r2SCAN+rVV10 predicts that tetragonal magnesium aluminum telluride (MgAl2Te4) [I-4, tetragonal] has a theoretical density of 4.34 g/cm3, a ΔE vs. competing phases of -19 meV atom⁻¹ and an E_coh per atom of 3.45 eV/atom.